| formula | method | remark | result |
|---|---|---|---|
| Si0.66Al0.24Ca0.1O1.78 glass | r²SCAN+rVV10 | a learned potential made the glass | gravimetric density 2.512 g/cc; modulus of elasticity 76.6 GPa; mean cationic coordination number ⟨CN⟩ 4.29; avg. bond length 1.782 angstrom; formation energy relative to the pure elements -3.06 eV per atom |
| hafnium lutetium silicon oxynitride glass (Lu/(Hf+Lu+Si) = 0.09, Si/(Hf+Lu+Si) = 0.06, N/(N+O) = 0.5) | r²SCAN+rVV10 | a learned potential made the glass | gravimetric density 9.606 g/cc; modulus of elasticity 161 GPa; mean cationic coordination number ⟨CN⟩ 5.72; avg. bond length 2.129 angstrom; formation energy relative to the pure elements -2.65 eV per atom |
| amorphous Zr50Ti45Ba5 oxide | r2SCAN | a learned potential made the glass | low-frequency dielectric constant 25.4 |
| silicon-boron-nitrogen-hydrogen glass (27 at.% Si, 15 at.% B, 47 at.% N and 11 at.% H, density 2.156 g/cm³) | r2SCAN | a learned potential made the glass | low-frequency dielectric constant 6.06 |
| amorphous Si39Ge21Te40 | r²SCAN+rVV10 | a learned potential made the glass | gravimetric density 4.492 g/cc; modulus of elasticity 43.7 GPa; average coordination number Z 3.21; avg. bond length 2.507 angstrom; formation energy relative to the pure elements 0.0879 eV per atom |
| amorphous Sb26Ge18S56 | r²SCAN with HSE06's shift | a learned potential made the glass; this method failed a lab check: Tauc gap, between like materials | calculated Tauc gap 1.43 eV |
| amorphous Ge21Te50Se29 | r²SCAN with HSE06's shift | a learned potential made the glass; this method failed a lab check: Tauc gap, between like materials | calculated Tauc gap 0.829 eV |
| Zn0.72Mg0.17Al0.11O1.05 glass | r²SCAN+rVV10 | a learned potential made the glass | gravimetric density 4.839 g/cc; modulus of elasticity 101 GPa; mean cationic coordination number ⟨CN⟩ 4.22; avg. bond length 1.968 angstrom; formation energy relative to the pure elements -1.97 eV per atom |
| Mg0.41Al0.35Ta0.17Si0.07O1.5 glass | HSE06 | a learned potential made the glass | calculated band gap Eg including band-tail states 5.32 eV |
| Zn0.8Sn0.2Ox glass | r²SCAN with HSE06's shift | a learned potential made the glass | optical constant n at 633 nm 2.076 |
| silicon lanthanum aluminum oxynitride glass (La/(Si+La+Al) = 0.36, Al/(Si+La+Al) = 0.19, N/(N+O) = 0.2) | a learned potential | - | specific mass 4.253 g/cc; atomic density 71.33 atoms/nm³; mean cationic coordination number 5.178 |
| Al0.62Hf0.26Sr0.12O1.57 glass | r²SCAN+rVV10 | a learned potential made the glass | gravimetric density 5.230 g/cc; modulus of elasticity 129 GPa; mean cationic coordination number ⟨CN⟩ 5.33; avg. bond length 2.036 angstrom; formation energy relative to the pure elements -3.38 eV per atom |